DFT results

## Y2Ga2AlInN6 (#1), ordering with P1 symmetry, 57% of pairs unlike
DFT (PBE) results
energy relative to the P1 order with 71% unlike pairs: 0.556 meV/atom